First-principles data

With r2SCAN+U, we obtain for Li2CoSiO4 in P1 a formation enthalpy of -2.43 eV per atom.
Calculations on VTiLi$_{2}$O$_{4}$ in I$\bar{4}$m2 with DFT-r2SCAN yield a formation enthalpy of -2.74 eV per atom.
With DFT-PBE, we obtain for BaLiSb in Pnma a formation enthalpy of -0.96 eV per atom.
With r2SCAN+rVV10, we obtain for PaOF$_{3}$ in R32 a mean atomic volume of 22.4 Å³ per atom.